Calculated properties

formula, space group, functional, theoretical electronic band gap Eg with SOC included [eV]
Y6P2Te3Se, C2/m, HSE06, 0.00
La2In3Bi3, Pmmm, r2SCAN+rVV10, 0.00
Hf3ZrZnGa11, P4mm, r²SCAN, 0.00
Ag14ZnSn, Amm2, r²SCAN, 0.00
Zr2Ni3AuAl2, P3m1, r²SCAN, 0.00
CaAu2ZnGa, I-4m2, r²SCAN, 0.00
Ca2BiPdO6, P21/c, r²SCAN, 0.00
LaTaO4, Pbca, HSE06, 4.19
Pd3Te2, P21/m, r²SCAN, 0.00
BaIn4F12, Im-3m, HSE06, 0.00
Y3AuZn8, R3m, r²SCAN, 0.00
Ta5V, Cmcm, r²SCAN, 0.00